At the r2SCAN level, Au5MnPd12 (space group C2/m, #12) shows a product of resistivity and electron mean free path along the least favourable axis of 11.7 ×10⁻¹⁶ Ω m² and a transport spin polarization P_t of 30 %.
At the r2SCAN shifted to the HSE06 gap level, FeKS2 (space group C2/c, #15) shows a zero-frequency electronic refractive index of 2.24, an ion-clamped dielectric constant of 5.03, an index of refraction at 589 nm of 2.47, a birefringence Δn at long wavelengths of 0.296, a birefringence at 589 nm of 0.402 and a direct absorption onset at α = 1 μm⁻¹ of 2.63 eV.
According to r2SCAN+rVV10, C9H7CrNO3 (space group P-1) has an electron effective mass m* of 7.60 m0.
According to r2SCAN+rVV10, As4PaScSr2 (space group P2/m, #10) has a formation energy per atom of -1.44 eV per atom.
According to r2SCAN, Fe2GeZr (space group Fm-3m, #225) has a mean Fe spin moment together with the spin it induces in its surroundings of 1.55 Bohr magnetons.
At the r2SCAN level, AlPoSi (space group R-3m, #166) shows a non-SOC r2SCAN band gap of 1.04 eV.
At the r2SCAN+U level, Li8O6Pu (space group R-3, #148) shows an energy above hull (E_hull) of 18 meV atom⁻¹ and a crystal density of 4.57 g/cm³. When it is measured, the density is 4.42 g/cm³ (hexagonal).
According to r2SCAN, Pd6AuSb (space group P-6m2) has a product of resistivity and electron mean free path along the least favourable axis of 24.0 ×10⁻¹⁶ Ω m².
According to r2SCAN+rVV10, BrFeTh (space group P-3m1, #164) has a net magnetic moment μ of 0.35 μB/atom.
At the r2SCAN level, Ca3Cu2Au9 (space group Immm) shows an ε_1 at 633 nm of -6.7 and an imaginary permittivity ε″ at 633 nm of 11.
According to r2SCAN, PtRhRuV (space group Pmmm, #47) has an imaginary part of the interband dielectric function at 3 eV of 23 and an imaginary part of the interband dielectric function at 5 eV of 6.1.
At the r2SCAN level, CaCuN (space group C2/c) shows an electron DOS mass m_de of 0.45 m0, a conduction-band effective DOS at 300 K of 7.5e+18 per cm³, an energy separation between the two lowest conduction bands of 0.19 eV, a hole effective mass of 0.61 m0, a density of states effective mass of holes of 1.2 m0 and an effective density of states for holes at T = 300 K of 3.2e+19 per cm³.
At the r2SCAN level, Ca2InIr4Sn3 (space group P-4m2, #115) shows an Ir–Sn nearest-neighbor distance of 2.59 Å, an Ir–In nearest-neighbor distance of 2.68 Å and a Ca–Sn nearest-neighbor distance of 3.34 Å.
At the r2SCAN level, Na3CuAs3 (space group C2/m) shows a g(E_F) of 0.25 per eV per atom.
At the r2SCAN+rVV10 level, ScSe3 (space group Cmcm, #63) shows a NN Se–Se separation of 2.68 Å and a Sc–Se nearest-neighbor distance of 2.80 Å.
According to r2SCAN+rVV10, Br2Na5S4Sb (space group Amm2, #38) has an electron effective mass along a of 0.84 m0, an electron mass parallel to the b-axis of 1.4 m0 and an electron effective mass along c of 2.4 m0.